With HSE06 on r²SCAN geometries, we obtain for a Zn atom (bonded to 5 O at 2.00 to 2.22 Å) in amorphous In-Zn oxide (In:Zn = 1:2) (defect-free, quenched sample 7) (remark: such values missed their lab check; a learned potential made the glass) a ⁶⁷Zn NQCC (C_Q) of 10.5 MHz.
Calculations on polar orthorhombic Hf0.5Zr0.5O2 (space group 29) with cation-site Zn at 3.12% and compensating O vacancies on 1.56% of the O sublattice ((001) epitaxial film, biaxial strain of +2%, alloy modelled by one Zr16Hf15ZnO63 SQS, spatially uniform switching where the spacer layers turn polar and the polar layers turn into spacers) with r²SCAN+rVV10 (remark: not checked against measurements; the path passes a structure below both polar states) yield a transition-state energy for polarization switching, relative to the initial polar state of 17.6 meV per formula unit.
With RPBE//rev-vdW-DF2, we obtain for the elementary step Co(CO)4* ⟶ Co(CO)3* + CO* on CoSi2(111) (Si termination) precovered with 5.4 CH3/nm² (surface cell area 1.12 nm²) (remark: the surface itself rearranges; any barrier to entering the layer is left out; only an estimate, as no saddle converged) a TS energy vs. gas-phase reactant of 0.17 eV.
Calculations on the gas-phase ligand exchange MoH2(EtCp)2 + AlH3 → MoH3(EtCp) + AlH2(EtCp) with ωB97X-D3(BJ) yield a relative entropy ΔS of the singlet TS in step 1 of 2 at 298 K and 1 bar (separated reactants as zero) of -159.8 J/(mol K) and a change in zero-point energy from the free reactants to the transition state of step 1 of 2 on the singlet surface of 6.0 kJ/mol.
With DFT-HSE06, we obtain for a Cr interstitial in ordered Mg0.125Zn0.875Se (#216) (ordered alloy) (remark: a lower state may be missing; a further charge may be stable; this method missed its lab check) a most positive stable charge state of 2 e and a lower end of the stable charge-state range of 0.00 e.
Calculations on an O atom (bonded to 4 In at 2.03 to 2.28 Å) in amorphous oxide of In and Zn in the atomic ratio 5:1 (undefected host, quenched structure no. 5) with DFT-r2SCAN (remark: such values missed their lab check; a learned potential made the glass) yield a ¹⁷O quadrupole coupling constant (C_Q) of -3.43 MHz and an asymmetry η_Q of the quadrupole coupling tensor of 0.80.
Calculations on the reaction O(g) → O(surface) on initially bare 4H-SiC(11-20) after adsorption of 3.7 O per nm² (1.07 nm² surface cell) with HSE06//r²SCAN+rVV10 (remark: r2SCAN+rVV10 missed its lab check on metals; a lower structure may exist; a rebuilt layer, which a real surface needn't reach) yield a cumulative average reaction energy up to this coverage, starting from zero of -6.62 eV.
With HSE06 on r²SCAN geometries, we obtain for a Ga atom (bonded to 5 O at 1.88 to 2.05 Å) in amorphous oxide of In and Ga in the atomic ratio 2:1 (undefected host, quenched structure no. 7) (remark: such values missed their lab check; a learned potential made the glass) a nuclear quadrupole coupling constant C_Q of ⁷¹Ga of -14.0 MHz.
Calculations on a complex of Sc substituting for Hf and a H interstitial in ordered Hf0.5Zr0.5O2 (#7) (atomically ordered alloy, global-minimum geometry for each charge state q) with DD-r²SCAN (remark: not checked against measurements) yield a relaxation volume ΔV_rel of the -2 charge state, Fermi energy at the valence band edge of 4.4 Å³, a relaxation volume for q = -2, E_F at the CBM of 0.0 Å³, a gradient of formation energy against tensile biaxial strain, (001) plane, charge -2, p-type limit (E_F at VBM) of -18 meV/% and a dE^f/dε under [100] uniaxial tension, charge state -2, E_F = E_V of 65 meV/%.
With BEEF-vdW on rescaled rev-vdW-DF2 geometries, we obtain for outward diffusion of F at the Si-terminated hexagonal MoSi2(10-11) surface (1.4 F atoms/nm², from the lowest-energy site at a depth of 2.15–4.3 Å to the lowest-energy site within 2.15 Å below the surface) (remark: not checked against measurements; metastable, as a structure with a displaced host atom lies lower; the saddle leads to a state with a displaced host atom; not the effective barrier, as the route passes a lower minimum that would trap the atom) an energy of the saddle point relative to the starting site, without zero-point energy of 0.48 eV.
Calculations on Ir substituting for Hf in 1T-hafnium disulfide with r²SCAN+rVV10 with HSE06 band edges + a polaron self-interaction correction (remark: spin-orbit coupling matters here, and is left out; less sure for a partly filled d or f shell; may be too deep) yield a (0/-1) level relative to the valence band maximum of 0.37 eV and a (0/-1) level's depth below the conduction band minimum of 1.49 eV.
Calculations on an O vacancy with 2 of its neighboring O swapped for 2 N, near the a-HfO2/a-In2O3 interface (at a depth of 0.6 Å in amorphous In2O3 from interface 1) with DFT-HSE06 (remark: one site in one model; the glass itself may hold the carrier; the defect moves or rebonds away from this site; includes a wider rearrangement of the stack; an unsure charge correction; this method missed its lab check) yield a defect level (+6/+3) above E_V of a-In2O3 of 1.82 eV.